First-principles data

PET-OMat-S (machine-learned potential) gives VPtSi [F-43m] a GH of 32.88 GPa, a VRH-averaged elastic modulus E of 92.61 GPa, an elastic stiffness coefficient c11 of 188.8 GPa, an elastic stiffness coefficient c12 of 158.3 GPa and an elastic stiffness coefficient c44 of 54.68 GPa.
DFT (PBE) gives Zn2SnGeO6 [R3] a GH of 82.08 GPa, a VRH-averaged elastic modulus E of 213.6 GPa, an elastic stiffness coefficient c11 of 320.6 GPa, an elastic stiffness coefficient c12 of 142.1 GPa and an elastic stiffness coefficient c13 of 109.4 GPa.
optB88-vdW gives In4Sb3P [P-43m] a GH of 19.93 GPa, a VRH-averaged elastic modulus E of 51.56 GPa, an elastic stiffness coefficient c11 of 60.28 GPa, an elastic stiffness coefficient c12 of 32.32 GPa, an elastic stiffness coefficient c44 of 25.27 GPa and a Poisson's ratio (Voigt–Reuss–Hill average) of 0.294.
DFT (PBEsol) gives sulfur [P3_121] a GH of 6.80 GPa, a VRH-averaged elastic modulus E of 17.08 GPa, an elastic stiffness coefficient c11 of 6.93 GPa, an elastic stiffness coefficient c12 of 2.57 GPa and an elastic stiffness coefficient c13 of 7.03 GPa. As measured, S (Fddd) has a Young's modulus of 19.4 GPa. As measured, S (orthorhombic, Fddd) has a shear modulus of 5.3 GPa (single crystal, 298 K, isotropic aggregate value).
MACE-MPA-0 (machine-learned potential) predicts that lutetium tantalate [I-4m2] has a GH of 48.63 GPa, a VRH-averaged elastic modulus E of 133.2 GPa, an elastic stiffness coefficient c11 of 327.0 GPa, an elastic stiffness coefficient c12 of 96.85 GPa, an elastic stiffness coefficient c13 of 124.4 GPa and an elastic stiffness coefficient c33 of 207.2 GPa.
PET-OMAD-S (machine-learned potential) gives wurtzite magnesium oxide [P6_3mc] (lattice fixed to that of ZnO) a GH of 49.32 GPa, a VRH-averaged elastic modulus E of 130.5 GPa, an elastic stiffness coefficient c11 of 199.8 GPa, an elastic stiffness coefficient c12 of 103.2 GPa, an elastic stiffness coefficient c13 of 77.65 GPa and an elastic stiffness coefficient c33 of 189.8 GPa. In the lab, unstrained MgO (cubic, Fm-3m) shows a shear modulus of 130.3 GPa. In the lab, unstrained MgO (rock-salt, Fm-3m) shows a Young's modulus of 300 GPa.
PET-MAD-S 1.6 (machine-learned potential) gives α-magnesium hydride [P4_2/mnm] a GH of 35.29 GPa, a VRH-averaged elastic modulus E of 86.17 GPa, an elastic stiffness coefficient c11 of 70.81 GPa, an elastic stiffness coefficient c12 of 39.06 GPa, an elastic stiffness coefficient c13 of 31.17 GPa and an elastic stiffness coefficient c33 of 129.2 GPa.
PET-OMAD-S (machine-learned potential) gives Cs2Sn2Cl5Br [Cmmm] a GH of 9.06 GPa and a VRH-averaged elastic modulus E of 24.13 GPa.
SevenNet-l3i5 (machine-learned potential) gives Cr5P4I4 [P3m1] a GH of 18.63 GPa, a VRH-averaged elastic modulus E of 48.36 GPa, an elastic stiffness coefficient c11 of 80.60 GPa, an elastic stiffness coefficient c12 of 25.91 GPa, an elastic stiffness coefficient c13 of 24.90 GPa and an elastic stiffness coefficient c33 of 53.52 GPa.
PET-MAD-S 1.6 (machine-learned potential) gives Sc2PCl3 [P4/mmm] a GH of 42.86 GPa, a VRH-averaged elastic modulus E of 106.1 GPa, an elastic stiffness coefficient c11 of 151.8 GPa, an elastic stiffness coefficient c12 of 27.52 GPa, an elastic stiffness coefficient c13 of 12.15 GPa and an elastic stiffness coefficient c33 of 201.6 GPa.
PET-MAD-S 1.6 (machine-learned potential) gives InAlN2 [P-4m2] a GH of 89.90 GPa, a VRH-averaged elastic modulus E of 230.0 GPa, an elastic stiffness coefficient c11 of 324.3 GPa, an elastic stiffness coefficient c12 of 54.30 GPa, an elastic stiffness coefficient c13 of 139.4 GPa and an elastic stiffness coefficient c33 of 247.4 GPa.
rVV10 gives graphite (carbon) [P6_3/mmc] a GH of 114.0 GPa, a VRH-averaged elastic modulus E of 275.0 GPa, an energy difference ΔE relative to the diamond-type (A4) structure of -150.6 meV per atom and a Poisson's ratio (Voigt–Reuss–Hill average) of 0.206. In experiments on it, the shear modulus is 9.7 GPa (graphite, polycrystal, 298 K, isotropic graphite, extrapolated to zero porosity), the Young's modulus is 1000 GPa (graphite, single crystal, whisker, tensile modulus along whisker axis) and the Poisson's ratio is 0.31 (graphite, polycrystal, 298 K, isotropic graphite, extrapolated to zero porosity).
PET-OMAD-S (machine-learned potential) gives Cd2Hg3S3Se2 [R3m] a GH of 14.01 GPa, a VRH-averaged elastic modulus E of 38.74 GPa, an elastic stiffness coefficient c11 of 75.80 GPa, an elastic stiffness coefficient c12 of 48.75 GPa, an elastic stiffness coefficient c13 of 39.96 GPa and an elastic stiffness coefficient c33 of 86.56 GPa.
DFT (PBE) predicts that KYS2 [R-3m] (lattice fixed to that of KBiS2) has a GH of 23.57 GPa, a VRH-averaged elastic modulus E of 56.95 GPa, an elastic stiffness coefficient c11 of 75.62 GPa, an elastic stiffness coefficient c12 of 17.13 GPa and an elastic stiffness coefficient c13 of 13.22 GPa.
MACE-MPA-0 (machine-learned potential) gives YGa2 [P6/mmm] a GH of 52.63 GPa, a VRH-averaged elastic modulus E of 127.5 GPa, an elastic stiffness coefficient c11 of 175.5 GPa, an elastic stiffness coefficient c12 of 39.59 GPa, an elastic stiffness coefficient c13 of 48.37 GPa and an elastic stiffness coefficient c33 of 80.34 GPa.
SevenNet-0+D3(BJ) (machine-learned potential) predicts that HfGe2SiO8 [C2/m] has a GH of 121.6 GPa and a VRH-averaged elastic modulus E of 308.0 GPa.
Stillinger-Weber (force field) gives Cd3Hg3S5Se [P3m1] a GH of 30.33 GPa, a VRH-averaged elastic modulus E of 78.20 GPa, an elastic stiffness coefficient c11 of 105.9 GPa, an elastic stiffness coefficient c12 of 40.67 GPa, an elastic stiffness coefficient c13 of 38.21 GPa and an elastic stiffness coefficient c33 of 110.0 GPa.
PET-MAD-S 1.6 (machine-learned potential) gives Pb5CdTe6 [C2/m] a GH of 18.61 GPa, a VRH-averaged elastic modulus E of 48.19 GPa, a Poisson's ratio (Voigt–Reuss–Hill average) of 0.295, an aggregate compressional wave velocity VP of 2.861 km s⁻¹, a polycrystalline shear wave velocity of 1.543 km s⁻¹ and a θD from elastic constants of 158.5 K.
SevenNet-0 (machine-learned potential) gives La2AlLuO6 [Pm] a GH of 34.93 GPa and a VRH-averaged elastic modulus E of 87.80 GPa.
MACE-MPA-0 (machine-learned potential) gives Ba2TiO4 [I4/mmm] (on the lattice of Sr2TiO4) a GH of 59.50 GPa, a VRH-averaged elastic modulus E of 161.4 GPa, an elastic stiffness coefficient c11 of 291.7 GPa, an elastic stiffness coefficient c12 of 118.7 GPa, an elastic stiffness coefficient c13 of 129.6 GPa and an elastic stiffness coefficient c33 of 356.1 GPa.
PET-MAD-S 1.6 (machine-learned potential) predicts that Al5PAs4 [R3m] has a GH of 41.08 GPa, a VRH-averaged elastic modulus E of 103.1 GPa, an elastic stiffness coefficient c11 of 132.6 GPa, an elastic stiffness coefficient c12 of 42.65 GPa, an elastic stiffness coefficient c13 of 34.17 GPa and an elastic stiffness coefficient c33 of 142.2 GPa.
MACE-MPA-0 (machine-learned potential) gives RuCo3Cu2 [Pmmm] a GH of 77.09 GPa, a VRH-averaged elastic modulus E of 204.4 GPa, a Poisson's ratio (Voigt–Reuss–Hill average) of 0.326, an aggregate compressional wave velocity VP of 5.622 km s⁻¹, a polycrystalline shear wave velocity of 2.856 km s⁻¹ and a θD from elastic constants of 417.9 K.
DFT (PBEsol) predicts that Sn3N4 [P31c] has a GH of 43.98 GPa, a VRH-averaged elastic modulus E of 117.4 GPa, an elastic stiffness coefficient c11 of 179.1 GPa, an elastic stiffness coefficient c12 of 90.74 GPa and an elastic stiffness coefficient c13 of 84.91 GPa. In experiments on Sn3N4 (γ, spinel, Fd-3m), the shear modulus is 64 GPa (nanoindentation).
PET-OMat-S (machine-learned potential) gives CdZn3STe3 [Pm] a GH of 20.79 GPa and a VRH-averaged elastic modulus E of 53.91 GPa.